Relaxed structures from a DFT study of Sn substituting for Ni at the Σ3 (111)[1-10] symmetric tilt grain boundary in CsCl-type NiAl

They can include metastable forms and reference structures, such as a clean host or a free molecule. Learned potentials proposed many of the starting structures, and made any amorphous part.

A bicrystal and its third vector (Al64Ni63Sn), relaxed in r2SCAN:
128
Lattice="8.0999 0 -0.0002 4.05 7.0148 -0.0002 -0.0005 -0.0003 27.3224" pbc="T T T"
Al 1.018 0.589 0.001
Al 5.069 0.589 0
Al 3.044 4.096 0
Al 7.093 4.096 0
Ni 5.069 2.927 1.181
Ni 9.119 2.924 1.179
Ni 7.091 6.435 1.179
Ni 11.146 6.435 1.179
Al 9.119 5.265 1.746
Al 3.045 1.759 1.758
Al 7.092 1.759 1.758
Al 5.069 5.263 1.758
Ni 1.019 0.589 2.573
Ni 5.069 0.587 2.577
Ni 3.043 4.096 2.577
Ni 7.095 4.096 2.577
Al 5.069 2.927 3.529
Al 9.119 2.927 3.525
Al 7.094 6.434 3.525
Al 11.143 6.434 3.525
Ni 3.041 1.756 4.282
Ni 7.096 1.756 4.282
Ni 5.069 5.268 4.281
Ni 9.119 5.265 4.266
Al 1.019 0.589 5.099
Al 5.069 0.592 5.11
Al 3.047 4.094 5.11
Al 7.091 4.094 5.11
Ni 5.069 2.927 5.995
Ni 9.119 2.922 5.984
Ni 7.09 6.437 5.984
Ni 11.148 6.437 5.984
Al 9.119 5.265 6.725
Al 3.048 1.76 6.774
Al 7.089 1.76 6.774
Al 5.069 5.26 6.774
Ni 1.019 0.589 7.552
Ni 5.069 0.568 7.596
Ni 3.026 4.106 7.596
Ni 7.111 4.106 7.596
Al 5.069 2.927 8.432
Al 9.119 2.92 8.476
Al 7.088 6.437 8.476
Al 11.149 6.437 8.476
Ni 9.119 5.265 9.128
Ni 3.048 1.76 9.26
Ni 7.089 1.76 9.259
Ni 5.069 5.259 9.26
Al 1.019 0.589 9.954
Al 5.069 0.538 10.066
Al 3 4.121 10.066
Al 7.138 4.121 10.066
Ni 5.069 2.927 10.866
Ni 9.119 2.855 11.147
Ni 7.032 6.47 11.148
Ni 11.206 6.47 11.148
Al 3.203 1.849 11.721
Al 6.935 1.849 11.721
Al 5.069 5.081 11.721
Al 9.119 5.265 11.683
Ni 5.069 0.569 12.472
Ni 3.027 4.106 12.472
Ni 7.111 4.106 12.472
Sn 1.019 0.589 12.666
Al 5.069 2.927 13.684
Al 9.119 3.233 13.757
Al 7.359 6.281 13.757
Al 10.878 6.281 13.757
Ni 5.068 0.594 14.907
Ni 3.048 4.094 14.907
Ni 7.089 4.094 14.907
Ni 1.019 0.589 15.031
Al 3.051 1.762 15.506
Al 7.086 1.762 15.506
Al 5.068 5.256 15.506
Al 9.118 5.265 15.667
Ni 5.068 2.927 16.313
Ni 9.118 2.907 16.323
Ni 7.076 6.444 16.322
Ni 11.161 6.444 16.322
Al 1.018 0.588 17.335
Al 5.068 0.587 17.274
Al 3.042 4.097 17.274
Al 7.095 4.097 17.274
Ni 3.05 1.762 18.049
Ni 7.085 1.762 18.049
Ni 5.068 5.256 18.049
Ni 9.118 5.265 18.115
Al 5.068 2.927 18.862
Al 9.118 2.923 18.872
Al 7.09 6.436 18.872
Al 11.146 6.436 18.872
Ni 5.068 0.589 19.734
Ni 3.044 4.095 19.734
Ni 7.092 4.095 19.734
Ni 1.018 0.588 19.763
Al 3.044 1.758 20.543
Al 7.092 1.758 20.543
Al 5.068 5.263 20.543
Al 9.118 5.265 20.564
Ni 5.068 2.927 21.335
Ni 9.118 2.923 21.347
Ni 7.09 6.436 21.347
Ni 11.146 6.436 21.347
Al 1.018 0.588 22.221
Al 5.068 0.589 22.211
Al 3.044 4.095 22.211
Al 7.092 4.095 22.211
Ni 3.044 1.758 23.037
Ni 7.091 1.758 23.037
Ni 5.068 5.263 23.037
Ni 9.118 5.265 23.038
Al 5.068 2.926 23.796
Al 9.118 2.926 23.798
Al 7.093 6.434 23.798
Al 11.143 6.434 23.798
Ni 1.017 0.588 24.75
Ni 5.067 0.588 24.744
Ni 3.043 4.095 24.744
Ni 7.092 4.095 24.744
Al 3.042 1.757 25.566
Al 7.092 1.757 25.566
Al 5.067 5.264 25.566
Al 9.117 5.264 25.569
Ni 5.067 2.926 26.141
Ni 9.117 2.927 26.141
Ni 7.093 6.433 26.141
Ni 11.142 6.433 26.141

A bicrystal and its third vector (Al16Ni15Sn), relaxed in r2SCAN:
32
Lattice="4.05 0 0.0009 2.025 3.5074 0.0008 0.0063 0.0023 28.3164" pbc="T T T"
Ni 5.064 2.927 1.116
Al 3.039 1.758 1.666
Ni 1.014 0.589 2.521
Al 5.064 2.927 3.458
Ni 3.039 1.758 4.177
Al 1.014 0.588 5.055
Ni 5.064 2.927 5.907
Al 3.039 1.758 6.66
Ni 1.014 0.588 7.589
Al 5.064 2.927 8.375
Ni 3.039 1.757 9.102
Al 1.015 0.589 10.031
Al 3.049 1.761 11.487
Ni 5.078 2.932 12.191
Sn 1.028 0.594 13.193
Al 5.078 2.932 14.854
Ni 1.028 0.594 15.736
Al 3.053 1.763 16.496
Ni 5.078 2.932 17.283
Al 1.028 0.593 18.171
Ni 3.052 1.762 18.992
Al 5.077 2.932 19.794
Ni 1.027 0.593 20.646
Al 3.052 1.763 21.473
Ni 5.078 2.932 22.265
Al 1.027 0.593 23.13
Ni 3.052 1.763 23.959
Al 5.077 2.932 24.722
Ni 1.027 0.593 25.664
Al 3.052 1.763 26.485
Ni 5.077 2.932 27.069
Al 1.021 0.591 28.246
